| Formula | Symmetry | System | Functional | Remark | S-wave velocity of the polycrystalline material [km s⁻¹] | Debye temperature ΘD from the average sound velocity [K] |
|---|---|---|---|---|---|---|
| MgRh4TiZn2 | No. 119 | - | PET-OMat-S (machine-learned potential) | - | 2.834 | 388.9 |
| Lu2Mn2O3Se2 | No. 139 | - | GGA-PBEsol | not the ground state | 2.146 | 290.5 |
| Cu3PSSe3 | No. 8 | - | r²SCAN | - | 2.464 | 304.7 |
| AgNi2Pt2Ru3 | No. 1 | - | PET-OMat-S (machine-learned potential) | - | 2.598 | 359.4 |
| Co7Pb | No. 139 | - | GGA-PBEsol | - | 2.502 | 367.4 |
| CoNiPb2Zr2 | No. 115 | - | r²SCAN | - | 2.477 | 302.5 |
| O4TaTl | No. 13 | - | r²SCAN | - | 2.369 | 337.9 |
| CuGdMg2 | No. 139 | lattice fixed to that of Mg2GdAg | HSE | - | 1.412 | 168.1 |